Computed values

Q: What does r2SCAN+rVV10 give for a neutral Bi vacancy (V_Bi) in Bi1 F5 in I4/m (Bi-rich)?
A: The unrelaxed defect formation energy is 16.12 eV and the total moment difference (final − initial) is 1 μB.

Q: What does r2SCAN give for Mg on Hf's site next to Y on Hf's site in HfZrO4 in Pc (an ordered alloy) (remark: Mg_Hf–Y_Hf can rearrange into a lower defect; the host may rearrange around Mg_Hf(+1); a lower state of Mg_Hf(+1) may be missing)?
A: The complex binding energy for (Mg_Hf-Y_Hf)⁰ formed from Mg_Hf⁺¹ + Y_Hf⁻¹ (energy cost of separating the pair) is 1.01 eV.

Q: What does r2SCAN give for a neutral S vacancy in Cu4NiSi2S7 in P1 (site 1a at 0.8 0.14 0.21, S-rich)?
A: The unrelaxed defect formation energy is 3.62 eV and the total moment difference (final − initial) is 0.0 μB.

Task: estimate the HSE06 result for Ge on Si's site next to interstitial Si in diamond cubic Si in Fd-3m (remark: shallow levels aren't counted).
Answer: highest charge state in which the defect is stable 2 e and min. stable charge state -1 e

Q: What does r2SCAN give for Ho2 O14 S2 Te2 Zn1(010) surface in P1̄ (O-terminated, with O and OTe beneath) (remark: 4f levels left out)?
A: The calculated Eg(surface) is 4.59 eV.

Task: estimate the HSE06 result for the Nb–vacancy complex (Nb_Ti–V_Ti) in rutile TiO₂ in P4₂/mnm (remark: sensitive to the host's soft mode; the host may rearrange around Nb_Ti–v_Ti(+1); the host may rearrange around v_Ti(0)).
Answer: complex binding energy for Fermi level at the host's own trapped hole's level (energy cost of separating the pair) 0.13 eV

Q: What does r2SCAN with HSE06 band edges give for Li on Cd's site in CdZn4Se5 in R3m (remark: further charges may be stable)?
A: The (0/-1) charge transition level above the VBM is 0.27 eV and the (0/-1) charge transition level below the CBM is 1.63 eV.

Task: estimate the r2SCAN+rVV10 result for Ga2 Se4 Te1(100) surface in I4/m (terminated by 2 Se, with Ga₂Te beneath, from the bulk band edges).
Answer: valence band maximum below the vacuum level 6.13 eV